| compound | space group | system | theory | remark | min. optical phonon freq. at Γ (imag. as negative) [cm⁻¹] |
|---|---|---|---|---|---|
| LiCrPO4 | I-4 | - | PET-OMat-S (machine-learned potential) | - | 129.4 |
| CuAlSiSe₄ | I4̄ | (001)-plane biaxial strain: +3% | PET-OMat-S (machine-learned potential) | - | 67.71 |
| tetragonal BaTiO3 | P4mm | +2.4% uniaxial strain along [001] | rigid-ion Morse (force field) | doubtful | 188.6 |
| Mg2CdZnSe4 | P3m1 | - | PET-OMAD-S+D3(BJ) (machine-learned potential) | - | 28.74 |